Simulation summary

HSE06 predicts that CsPO3 (space group #62) has a calculated bandgap of 6.8 eV.
r2SCAN predicts that CuNi6O8 (space group Immm) has an enthalpy of formation of -1.1 eV atom⁻¹.
r2SCAN gives AgLaSe (space group #129) an enthalpy of formation of -1.3 eV atom⁻¹.
r2SCAN gives Mn5VN4 (space group #65) a net magnetic moment μ of 0.2 μB per atom.
r2SCAN+D4 predicts that YAcSeS2 (space group #62) has a net magnetic moment μ of 0.0 μB per atom.
r2SCAN+U, at the ground state's structure gives double perovskite Ba2InTaO6 an estimated energy gap from the Eu²⁺ 5d level to the bottom of the conduction band of 0.43 eV.
r2SCAN predicts that SbBO4 (space group #141) has an enthalpy of formation of -1.8 eV atom⁻¹.
r2SCAN+U predicts that KPbFe2O3F3 (space group #26) has an enthalpy of formation of -2.2 eV atom⁻¹.
HSE06 predicts that Rb2CrO3 (space group #15) has a mean atomic volume of 17 Å^3/atom.
r2SCAN predicts that Ru2Ir2Zn (space group #164) has an enthalpy of formation of -0.1 eV atom⁻¹.
HSE06 predicts that CdInGaTe4 (space group #82) has a calculated bandgap of 1.9 eV.
r2SCAN+U gives CrV2O7 (space group #5) a calculated bandgap of 0.2 eV.
r2SCAN gives Ag2RuNbO6 (space group #148) a mass per unit volume of 6.42 g/cm^3, an energy above the convex hull of competing phases of 8 meV/atom and a cohesive energy (E_coh) of 4.99 eV atom⁻¹.
r2SCAN+U predicts that AgNiF3 (space group #148) has a mass per unit volume of 5.52 g/cm^3.
PBE gives Cu2O3 (space group #167) a modulus of rigidity of 47 GPa and a tensile modulus of 130 GPa.
r2SCAN gives MnPdCuIn (space group #216) a largest atomic magnetic moment of 4.13 μ_B, a volume magnetization μ0M of 0.80 T, an abs((N_↑ − N_↓)/(N_↑ + N_↓)) at EF of 17 % and an energetic preference for ferromagnetism over the lowest-lying alternative ordering of 40 meV per magnetic atom.
PBE predicts that Cr2RuP (space group I-42m) has a mass per unit volume of 8.01 g/cm^3, an energy above the convex hull of competing phases of 81 meV/atom, a cohesive energy (E_coh) of 4.91 eV atom⁻¹ and a DOS(EF) of 1.04 per eV per atom.
r2SCAN gives CsCu2F6 (space group #141) a mass per unit volume of 4.67 g/cm^3, an energy above the convex hull of competing phases of -47 meV/atom, a cohesive energy (E_coh) of 3.67 eV atom⁻¹ and a DOS(EF) of 0.11 per eV per atom.
r2SCAN predicts that Na2TiO3 (space group #9) has a net magnetic moment μ of 0.0 μB per atom.
r2SCAN gives CeRh2P2 (space group P4/nmm) a mass per unit volume of 8.23 g/cm^3, an energy above the convex hull of competing phases of -19 meV/atom, a cohesive energy (E_coh) of 5.56 eV atom⁻¹ and a DOS(EF) of 0.59 per eV per atom.
r2SCAN predicts that Zr2Ti6Ta (space group #191) has a mass per unit volume of 6.41 g/cm^3, an energy above the convex hull of competing phases of 68 meV/atom, a cohesive energy (E_coh) of 5.20 eV atom⁻¹ and a DOS(EF) of 1.08 per eV per atom.
PET-OMAD, Reuss's bound at 300 K (on a structure that the potential relaxed and DFT didn't) predicts that CsTaO2Cl2 (space group #189) has a KR (300 K, MLIP) of 20 GPa.
r2SCAN gives CoRuF6 (space group #148) a mean atomic volume of 12 Å^3/atom.
r2SCAN gives Mn2TlAsTe (space group P4mm) an enthalpy of formation of -0.4 eV atom⁻¹.
PBE predicts that TiCl3 (space group #155) has an enthalpy of formation of -1.6 eV atom⁻¹. In the lab, TiCl3 (phase not stated) shows a formation enthalpy of -172.3 kcal/mol, or -1.868 eV/atom (298 K, reduction equilibria).
r2SCAN predicts that Rh2MnSi (space group Fm-3m) has a largest atomic magnetic moment of 3.82 μ_B, a volume magnetization μ0M of 1.11 T, an abs((N_↑ − N_↓)/(N_↑ + N_↓)) at EF of 85 % and an energetic preference for ferromagnetism over the lowest-lying alternative ordering of 50 meV per magnetic atom.
r2SCANh gives Ca3NF3 (space group #221) a mean atomic volume of 16 Å^3/atom.
r2SCAN predicts that Ca2NiGe2 (space group #12) has a mean atomic volume of 21 Å^3/atom.
r2SCAN+U predicts that NaMnP2O7 (space group #5) (element: Na) has an E_hull after complete Na extraction of 38 meV/atom.
r2SCAN gives LaY2Ge6 (space group P-4m2) a lowest Drude plasma frequency in any crystal direction of 2.21 eV, a largest principal plasma frequency of 4.61 eV, a vF (rms) of 5.90 10⁵ m/s, a ρ × λ of 20.4 10⁻¹⁶ Ω m², a product of bulk resistivity and mean free path along the most favourable axis of 15.8 10⁻¹⁶ Ω m² and a highest ρλ among the transport axes of 49.0 10⁻¹⁶ Ω m².
r2SCAN predicts that MgBe2TeO6 (space group #7) has a mass per unit volume of 4.45 g/cm^3 and a cohesive energy (E_coh) of 5.04 eV atom⁻¹.
r2SCANh predicts that OsInGa2 (space group #14) has an Eg (r2SCANh) of 1.16 eV.